compound; system; method; remark; result
acid ionization [Ag(CH2N5)(H2O)](aq) ⇌ H⁺(aq) + [Ag(CH2N5)(OH)]⁻(aq); ligand, in any protonation state: 5-aminotetrazolate; LC-ωPBE-D3(BJ)/SMD//B3LYP-D4 with no outer waters and a literature proton hydration energy; "the same calculation in ωB97M-V/SMD missed its lab check; the method's mean absolute error on like measurements is 4.1 log units"; pKa at 25 °C 12.4
acid ionization [Au(C2H3O2)(H2O)](aq) ⇌ H⁺(aq) + [Au(C2H3O2)(OH)]⁻(aq); ligand, in any protonation state: acetate; r2SCAN-D4/SMD//B3LYP-D4 with no outer waters and a literature proton hydration energy; "the same calculation in ωB97M-V/SMD missed its lab check; the method's mean absolute error on like measurements is 4.0 log units"; pKa at 25 °C 3.5
deprotonation of [Y(C2H3O2)(H2O)6]²⁺ in water to give [Y(C2H3O2)(OH)(H2O)5]⁺ and H⁺; ligand, in any protonation state: acetate; ωB97M-V/SMD//B3LYP-D4 with 12 explicit outer waters; "this method missed its lab check; the method's mean absolute error on like measurements is 1.6 log units"; "pKa at 25 °C 7.7; standard Gibbs energy of reaction at 25 °C 44.1 kJ/mol"
aqueous deprotonation step [Ru(C2O4)2(H2O)2]⁻ → [Ru(C2O4)2(OH)(H2O)]²⁻ + H⁺; ligand, in any protonation state: oxalate; ωB97M-V/SMD//B3LYP-D4 with no outer waters and a literature proton hydration energy; "this method missed its lab check; the method's mean absolute error on like measurements is 4.1 log units"; "pKa at 25 °C 3.3; standard Gibbs energy of reaction at 25 °C 18.6 kJ/mol"